{"formula": "CdZnS2", "case": "(11-20)-oriented slab, roughly 8 angstroms thick, using the ordered phase's crystallographic axes", "xc": "HSE06@PBE", "calculated band-gap energy [eV]": 3.21}
{"formula": "ZnTe", "sg": "F-43m", "case": "(110) surface, 10.9 Å film", "experiment": "surface energy = 0.56 J/m² ((110) face, fracture energy, fracture experiments)", "xc": "PBEsol", "remark": "doubtful: it includes the strain energy of another functional's geometry", "surface formation energy [J m⁻²]": 0.34}